interstitial C at the 52.2° Σ75 asymmetric GB in bcc Mo with (3 -4 0)/(2 -11 10) planes (number 72 of 140 candidate sites, most stable first, ranked by a machine-learned force field, solute areal density 0.67 nm⁻²) was studied in DFT (r2SCAN) (remark: not checked against measurements), where its solute energy relative to that at its most favourable site in bulk Mo (negative values indicate a segregation tendency) equals -0.92 eV.